Within r2SCAN meta-GGA, SrLa3Al2 (Pmc21) is found to have a shear modulus G of 18.6 GPa, a modulus of elasticity of 47.6 GPa, a Poisson ratio of 0.28, a volumetric mass density of 4.87 g/cm³, a bulk modulus (K) of 35.9 GPa and an A^U of 0.19.
Within r2SCAN meta-GGA, hcp Mg (P6₃/mmc) is found to have a shear modulus G of 22.3 GPa, a modulus of elasticity of 56.3 GPa, a Poisson ratio of 0.26, a volumetric mass density of 1.79 g/cm³, a bulk modulus (K) of 39.8 GPa and an A^U of 0.08. When it is measured, the shear modulus is 17 GPa (approximate engineering value), the Young's modulus is 44.3 GPa (hcp, polycrystal), the Poisson's ratio is 0.28 (polycrystal, 293 K), the density is 1.74 g/cm³ (cast) and the bulk modulus is 35.6 GPa (isothermal).